Calculated properties

r2SCAN+rVV10 predicts that a free-standing (001) film of 6 cation layers cut from polar orthorhombic (Pca21) ZrO2 (polar axis c, 1×2 cell, with 2 × (OH⁻ added on the positive face and H⁺ added on the negative face), doped with 2 N for O and 1 O vacancy per 53 Å² cell, dopants in the outermost cation layer at the polarization's negative face) (remark: not checked against measurements) has an energy of solution of nitrogen from NH$_{3}$, releasing H$_{2}$O of 2.016 eV per N.